Simulation summary

We ran LAK on ordered AlAs0.5P0.5 (P-4m2, No. 115) and found that its energy of mixing ΔE_mix (reference states: AlAs and AlP, both in space group F-43m) is 10.23 meV/atom.
We ran DFT-PBE on Al4AsP3 (P-43m) (remark: doubtful: it includes the strain energy of another functional's geometry) and found that its energy of mixing ΔE_mix (reference states: AlAs and AlP, both in space group F-43m) is 5.839 meV/atom.